{"compound": "CrP4 (chromium tetraphosphide)", "space_group": "C2/c", "method": "DFT-r2SCAN", "largest atomic moment [μB]": 1.49, "magnetisation [T]": 0.00, "lead of parallel spins over the best other order [meV per magnetic atom]": -5}
{"compound": "MnGaAl", "space_group": "P4/nmm", "method": "DFT-r2SCAN", "largest atomic moment [μB]": 2.58, "magnetisation [T]": 0.00, "size of the spin polarisation at Fermi level [%]": 0.00, "lead of parallel spins over the best other order [meV per magnetic atom]": -25}